At the r2SCAN meta-GGA level, Al3Zn2Ir4 (I4/mmm, tetragonal) shows a ρ_calc of 13.49 g/cc, a formation energy ΔEcp relative to the most competing phases of 11 meV per atom, a cohesive energy per atom of 5.48 eV atom⁻¹ and a DOS at EF of 0.11 per eV per atom.